Calculated properties

CaHf3Pd12 (P4/mmm, No. 123), neutral V_Hf center (site 1 of 2), 32-atom cell, chemical potentials of the pure elements; PET-MAD-S 1.6 (machine-learned potential); energy of formation: 4.00 eV
MgTiPt6 (P4/mmm, No. 123), neutral Pt_Mg center, 32-atom cell, chemical potentials of the pure elements; SevenNet-l3i5 (machine-learned potential); energy of formation: 2.50 eV
Ta6AlGe (Pm-3, No. 200), neutral Ge_Ta center, 32-atom cell, chemical potentials of the pure elements; r2SCAN; energy of formation: -0.11 eV
KScSeTe (R3m), neutral Se vacancy, 28-atom cell, from the pure elements; r2SCAN; energy of formation: 4.73 eV